Computed values

Within r²SCAN, a Ga atom (bonded to 4 O; 3.60 Å from the defect) at interstitial H (charge -1; as H on metal; nearest metals Ga at 1.6 Å, In at 2.3 Å, Zn at 2.7 Å, Ga at 3.0 Å and Ga at 3.0 Å) in amorphous InGaZnO4 of low density (4.75 g/cm³) (remark: such values missed their lab check; a learned potential made the glass; usually not the lowest form at this charge; includes a lasting rearrangement of the glass; the sign means little, as η is near 1) is found to have a gallium-71 quadrupolar coupling C_Q of 14.8 MHz and an asymmetry parameter η of the electric field gradient tensor of 0.92.